Crystal & Space group & Theory & Mean atomic volume [Å³ per atom] \\
\hline
SrZn$_{2}$PtGe & I4mm, #107 & DFT (LDA) & 19 \\